Sr2SnBiP [P21/m] by r2SCAN+rVV10 -> Sn–P nearest-neighbor distance 2.60 Å, Sr–P nearest-neighbor distance 2.94 Å, Sn–Bi nearest-neighbor distance 2.97 Å